DFT results

Crystal  Space group  System  Theory  Remark  Result
Pd  Fm-3m  solute In on the (111) surface, unreconstructed, with the A step (close-packed, with a square microfacet), on the vicinal (557) surface with terraces 13.4 Å wide, one In per 8.2 Å of step  r2SCAN+rVV10 on rescaled PBEsol geometries  not checked against measurements; run without spin, though the metal is nearly magnetic; the binding is too near zero to tell its sign  energetic preference for the best step site over the best terrace site (positive for accumulation at steps) -0.01 eV; shift in step-edge energy per unit length for terrace-to-step transfer of indium 1 meV/Å; base-10 logarithm of the occupation of the most favourable step site relative to the most favourable terrace site (dilute Boltzmann approximation, 25 °C) -0.1; base-10 logarithm of the occupation of the most favourable step site relative to the most favourable terrace site (dilute Boltzmann approximation, 200 °C) -0.1; base-10 logarithm of the occupation of the most favourable step site relative to the most favourable terrace site (dilute Boltzmann approximation, 400 °C) 0.0
Cu  Fm3̄m  H atom adsorption on the (100) surface, unreconstructed, with the step along [011], on the vicinal (9 -1 1) surface with terraces 11.4 Å wide, one H per 7.6 Å of step  RPBE on rescaled PBEsol geometries  not checked against measurements  energetic preference for the best step site over the best terrace site (positive for accumulation at steps) 0.08 eV; shift in step-edge energy per unit length for terrace-to-step transfer of hydrogen -10 meV/Å; base-10 logarithm of the occupation of the most favourable step site relative to the most favourable terrace site (dilute Boltzmann approximation, 25 °C) 1.3; base-10 logarithm of the occupation of the most favourable step site relative to the most favourable terrace site (dilute Boltzmann approximation, 200 °C) 0.8; base-10 logarithm of the occupation of the most favourable step site relative to the most favourable terrace site (dilute Boltzmann approximation, 400 °C) 0.6
Mo  Im3̄m  N atom adsorption on the (110) surface, unreconstructed, with the step along [1-11], on the vicinal (5 4 -1) surface with terraces 11.5 Å wide, one N per 8.1 Å of step  PBEsol  not checked against measurements  energetic preference for the best step site over the best terrace site (positive for accumulation at steps) -0.12 eV; shift in step-edge energy per unit length for terrace-to-step transfer of nitrogen 15 meV/Å; base-10 logarithm of the occupation of the most favourable step site relative to the most favourable terrace site (dilute Boltzmann approximation, 25 °C) -2.1; base-10 logarithm of the occupation of the most favourable step site relative to the most favourable terrace site (dilute Boltzmann approximation, 200 °C) -1.3; base-10 logarithm of the occupation of the most favourable step site relative to the most favourable terrace site (dilute Boltzmann approximation, 400 °C) -0.9
Ru  P6₃/mmc  O atom adsorption on the (0001) surface, unreconstructed, with the B step (close-packed, with a triangular microfacet), on the vicinal (01-19) surface with terraces 10.5 Å wide on average, between A and B steps in turn, one O per 8.1 Å of step  PBEsol  not checked against measurements  energetic preference for the best step site over the best terrace site (positive for accumulation at steps) 0.09 eV; shift in step-edge energy per unit length for terrace-to-step transfer of oxygen -11 meV/Å; base-10 logarithm of the occupation of the most favourable step site relative to the most favourable terrace site (dilute Boltzmann approximation, 25 °C) 1.5; base-10 logarithm of the occupation of the most favourable step site relative to the most favourable terrace site (dilute Boltzmann approximation, 200 °C) 0.9; base-10 logarithm of the occupation of the most favourable step site relative to the most favourable terrace site (dilute Boltzmann approximation, 400 °C) 0.7
W  Im3̄m  foreign Cu atom on the (110) crystal face, unreconstructed, with the step along [1-11], on the vicinal (5 4 -1) surface with terraces 11.6 Å wide, one Cu per 8.2 Å of step  RPBE on rescaled PBEsol geometries  not checked against measurements  energetic preference for the best step site over the best terrace site (positive for accumulation at steps) 0.40 eV; shift in step-edge energy per unit length for terrace-to-step transfer of copper -48 meV/Å; base-10 logarithm of the occupation of the most favourable step site relative to the most favourable terrace site (dilute Boltzmann approximation, 25 °C) 6.8; base-10 logarithm of the occupation of the most favourable step site relative to the most favourable terrace site (dilute Boltzmann approximation, 200 °C) 4.3; base-10 logarithm of the occupation of the most favourable step site relative to the most favourable terrace site (dilute Boltzmann approximation, 400 °C) 3.0
Pt  Fm-3m  solute Ag on the (111) surface, unreconstructed, with the B step (close-packed, with a triangular microfacet), on the vicinal (332) surface with terraces 12.8 Å wide, one Ag per 8.3 Å of step  r2SCAN+rVV10 on rescaled PBEsol geometries  not checked against measurements  energetic preference for the best step site over the best terrace site (positive for accumulation at steps) 0.27 eV; shift in step-edge energy per unit length for terrace-to-step transfer of silver -33 meV/Å; base-10 logarithm of the occupation of the most favourable step site relative to the most favourable terrace site (dilute Boltzmann approximation, 25 °C) 4.6; base-10 logarithm of the occupation of the most favourable step site relative to the most favourable terrace site (dilute Boltzmann approximation, 200 °C) 2.9; base-10 logarithm of the occupation of the most favourable step site relative to the most favourable terrace site (dilute Boltzmann approximation, 400 °C) 2.0
Ni  Fm3̄m  foreign Cd atom on the (100) crystal face, unreconstructed, with the step along [011], on the vicinal (9 -1 1) surface with terraces 11.0 Å wide, one Cd per 7.3 Å of step  PBEsol  not checked against measurements  energetic preference for the best step site over the best terrace site (positive for accumulation at steps) 0.10 eV; shift in step-edge energy per unit length for terrace-to-step transfer of cadmium -13 meV/Å; base-10 logarithm of the occupation of the most favourable step site relative to the most favourable terrace site (dilute Boltzmann approximation, 25 °C) 1.6; base-10 logarithm of the occupation of the most favourable step site relative to the most favourable terrace site (dilute Boltzmann approximation, 200 °C) 1.0; base-10 logarithm of the occupation of the most favourable step site relative to the most favourable terrace site (dilute Boltzmann approximation, 400 °C) 0.7